{"formula": "BiZn₆IO₈F₈", "sg": "P2/m", "xc": "r2SCAN+rVV10", "ΔE_f [eV atom⁻¹]": -1.78}
{"formula": "LiYMo₆Se₈", "sg": "P1", "case": "neutral Se vacancy defect", "xc": "DFT (r2SCAN)", "total magnetic moment change ΔM upon vacancy formation [μ_B]": 0.00}
{"formula": "Li₆Cd₂ZnSi₃Se₁₂", "sg": "Pc", "xc": "r2SCAN+rVV10", "net magnetization [Bohr magnetons per atom]": 0.00}
{"formula": "MgHf2O5", "sg": "Cmcm", "xc": "hybrid DFT (HSE06)", "theoretical energy gap [eV]": 6.46}
{"formula": "Ta₃Ru₁₂Ga₁₀Ge", "sg": "Amm2", "xc": "DFT (r2SCAN)", "volumetric mass density [g/cc]": 11.42}
{"formula": "Ba₄Zn₄Ge₁₉", "sg": "R3c", "xc": "SCAN", "atomic volume [A^3/atom]": 23.0}
{"formula": "Li₂BiNbO₆", "sg": "R3", "xc": "DFT (r2SCAN)", "atomic volume [A^3/atom]": 11.0}
{"formula": "CaZnSi", "sg": "P6₃/mmc", "xc": "DFT (r2SCAN)", "shear modulus [GPa]": 49, "E-modulus [GPa]": 116}
{"formula": "Cs₂Ni₃₃Ge₁₅", "sg": "P3̄m1", "xc": "r2SCAN+rVV10", "ΔE_f [eV atom⁻¹]": -0.24}
{"formula": "Sr₂SnO₄", "sg": "Pbam", "xc": "r2SCAN+rVV10", "ΔE_f [eV atom⁻¹]": -2.68}
{"formula": "Ca₂TaN₃", "sg": "C2/c", "xc": "DFT (r2SCAN)", "volumetric mass density [g/cc]": 5.32, "decomposition energy ΔE_d (compound minus competing phases) [meV per atom]": 81, "cohesive energy [eV atom⁻¹]": 5.81}
{"formula": "Cu4Al20TeS31", "sg": "R3m", "xc": "hybrid DFT (HSE06)", "theoretical band gap with SOC [eV]": 2.31}
{"formula": "Rb₄Mg₃Cl₁₀", "sg": "I4/mmm", "xc": "r2SCAN+rVV10", "hole polaron level above the VBM [eV]": 2.51, "energy gain upon hole self-trapping [eV]": 0.72}
{"formula": "Be2AlCN", "sg": "P63cm", "xc": "DFT (r2SCAN)", "net magnetization [Bohr magnetons per atom]": 0.00}
{"formula": "MgSc₂Te₄", "sg": "R3̄m", "xc": "r2SCAN+rVV10", "ΔE_f [eV atom⁻¹]": -1.27}
{"formula": "Sc₈Zr₇N₆", "sg": "R3̄m", "xc": "DFT (r2SCAN)", "atomic volume [A^3/atom]": 16.7}